Computed values

formula  symmetry  method  result
LaTeO3Cl  #62  r2SCAN meta-GGA  Te–O nearest-neighbor distance 1.85 Å; La–O nearest-neighbor distance 2.33 Å; La–Cl nearest-neighbor distance 2.94 Å
Pt3Y  #194  r2SCAN meta-GGA  nearest-neighbour spacing d(Pt–Pt) 2.74 Å; Y–Pt nearest-neighbor distance 2.90 Å
Pb5Te4Se  #139  r2SCAN+rVV10  Pb–Se nearest-neighbor distance 3.06 Å; Pb–Te nearest-neighbor distance 3.20 Å
AgSrBa2  #19  r2SCAN meta-GGA  Sr–Ag nearest-neighbor distance 3.28 Å; Ba–Ag nearest-neighbor distance 3.40 Å
CoSc2La  #12  r2SCAN meta-GGA  Sc–Co nearest-neighbor distance 2.61 Å; La–Co nearest-neighbor distance 2.86 Å
C4H6N7NaO2  #14  r2SCAN+rVV10  O–H nearest-neighbor distance 0.98 Å; C–H nearest-neighbor distance 1.08 Å; nearest-neighbour spacing d(N–N) 1.31 Å; C–N nearest-neighbor distance 1.33 Å; Na–O nearest-neighbor distance 2.32 Å
AgLaC  #12  r2SCAN meta-GGA  nearest-neighbour spacing d(C–C) 1.33 Å; La–C nearest-neighbor distance 2.58 Å; nearest-neighbour spacing d(Ag–Ag) 2.65 Å
Mg2Cs3GeBr9  #164  r2SCAN+rVV10  Mg–Br nearest-neighbor distance 2.67 Å; Ge–Br nearest-neighbor distance 2.77 Å; Cs–Br nearest-neighbor distance 3.81 Å
InAg2GeSe4  #31  r2SCAN+rVV10  Ge–Se nearest-neighbor distance 2.43 Å; In–Se nearest-neighbor distance 2.62 Å; Ag–Se nearest-neighbor distance 2.63 Å
GaFe8Zn3O16  #6  r2SCAN+U  Ga–O nearest-neighbor distance 1.86 Å; Zn–O nearest-neighbor distance 1.94 Å; Fe–O nearest-neighbor distance 1.97 Å
AgPt2Zr2  #127  r2SCAN meta-GGA  Zr–Pt nearest-neighbor distance 2.71 Å; Pt–Ag nearest-neighbor distance 2.96 Å
ScBiBa2O5  #36  r2SCAN meta-GGA  Sc–O nearest-neighbor distance 1.97 Å; Bi–O nearest-neighbor distance 2.21 Å; Ba–O nearest-neighbor distance 2.65 Å
Ga4Ru4Sr3  #217  r2SCAN meta-GGA  Ru–Ga nearest-neighbor distance 2.48 Å; Sr–Ga nearest-neighbor distance 3.20 Å
CuAg3F8  #21  r2SCAN meta-GGA  Cu–F nearest-neighbor distance 1.90 Å; Ag–F nearest-neighbor distance 2.10 Å
PuCoNiO6  #163  r2SCAN+U  Co–O nearest-neighbor distance 1.91 Å; Pu–O nearest-neighbor distance 2.00 Å; Ni–O nearest-neighbor distance 2.07 Å
C12H36Br8N6O2Pd3  #2  r2SCAN+rVV10  H–O nearest-neighbor distance 0.97 Å; N–H nearest-neighbor distance 1.02 Å; H–C nearest-neighbor distance 1.09 Å; N–Pd nearest-neighbor distance 2.05 Å; H–Br nearest-neighbor distance 2.36 Å; Pd–Br nearest-neighbor distance 2.45 Å